Computed values

We ran hybrid DFT (HSE06) on orthorhombic MgIrRuCoC (Pmmm) and found that its bulk modulus is 251 GPa.
In the lab, Ti (hcp, P63/mmc) shows a bulk modulus of 106 GPa. When fcc titanium is calculated with CHGNet 0.3.0 (machine-learned potential), the bulk modulus is 83 GPa.
When Sr2BiI (P4/mmm) is calculated with PET-OMat-S (machine-learned potential), the bulk modulus is 25 GPa.
When cubic KFeO3 (Pm-3m) is calculated with hybrid DFT (HSE06), the bulk modulus is 120 GPa.
When monoclinic SrGeSb2O8 (C2/m) is calculated with DFT-PBEsol, the bulk modulus is 51 GPa.
We ran DFT-PBEsol on tetragonal BaHfN2 (P4/nmm) and found that its bulk modulus is 115 GPa.
When tetragonal Mn2NiAl3 (P4/mmm) is calculated with DFT-PBEsol, the bulk modulus is 149 GPa.
We ran DFT (r2SCAN) on monoclinic InPbBi (Cm) and found that its bulk modulus is 40 GPa.
We ran PET-OMat-S (machine-learned potential) on orthorhombic RuPt2NiAl4 (Cmmm) and found that its bulk modulus is 182 GPa.
We ran DFT (r2SCAN) on rhombohedral LaCr2AlO6 (R3) (remark: not the ground state) and found that its bulk modulus is 197 GPa.
When monoclinic YSc4GaN6 (P2/m) is calculated with SevenNet-l3i5 (machine-learned potential), the bulk modulus is 189 GPa.
We ran PET-OMat-S (machine-learned potential) on monoclinic Mg2NbN3 (C2/c) and found that its bulk modulus is 141 GPa.
When tetragonal Co5GaAs (P4/mmm) is calculated with PET-OMat-S (machine-learned potential), the bulk modulus is 169 GPa.
We ran SevenNet-l3i5 (machine-learned potential) on trigonal Ru3Pt2Ni (P3m1) and found that its bulk modulus is 268 GPa.
We ran MACE-MPA-0 (machine-learned potential) on monoclinic Ni3PdTe8 (C2/m) and found that its bulk modulus is 44 GPa.
We ran DFT-PBEsol on monoclinic Ba2Ir2Al7Cd (P2/m) and found that its bulk modulus is 56 GPa.
When monoclinic Sr2Cu2Cr2TeS5 (Pm) is calculated with DFT (r2SCAN), the bulk modulus is 61 GPa.
When rhombohedral YGaCl6 (R-3) (at the lattice parameters of BiGaCl6) is calculated with DFT-PBEsol, the bulk modulus is 21 GPa.
We ran PET-MAD-S 1.6 (machine-learned potential) on orthorhombic V3GaC (Cmcm) and found that its bulk modulus is 163 GPa.
When trigonal Hf3TiC2O2 (P-3m1) is calculated with SevenNet-l3i5 (machine-learned potential), the bulk modulus is 215 GPa.
When Sn2SeTe (Cm) is calculated with rev-vdW-DF2, the bulk modulus is 28 GPa.
We ran PET-OMat-S (machine-learned potential) on tetragonal V3Co2 (P4/mmm) and found that its bulk modulus is 190 GPa.
We ran MACE-MPA-0 (machine-learned potential) on orthorhombic K6O2ClBr (Cmmm) and found that its bulk modulus is 21 GPa.
When Pt2PdTeSe5 (Cm) is calculated with DFT-PBEsol, the bulk modulus is 69 GPa.
We ran DFT-PBEsol on orthorhombic Sr4Al5Si (Amm2) and found that its bulk modulus is 35 GPa.
We ran r2SCAN+rVV10 on hexagonal ZrSSe (P63mc) and found that its bulk modulus is 35 GPa.
We ran PET-OMat-S (machine-learned potential) on hexagonal TiZnAl (P63/mmc) and found that its bulk modulus is 105 GPa.
We ran PET-OMat-S (machine-learned potential) on trigonal SrCaAu2In2 (P-3m1) and found that its bulk modulus is 43 GPa.
When Sc3TaCo4 (P4/mmm) is calculated with MACE-MPA-0 (machine-learned potential), the bulk modulus is 132 GPa.
We ran MACE-MPA-0 (machine-learned potential) on NbCrW4CN5 (Pm) and found that its bulk modulus is 356 GPa.
When tetragonal LaRhNiSnSb (P4/nmm) is calculated with PET-OMat-S (machine-learned potential), the bulk modulus is 103 GPa.
We ran PET-OMat-S (machine-learned potential) on orthorhombic ScPtNiCu (Pmmm) and found that its bulk modulus is 152 GPa.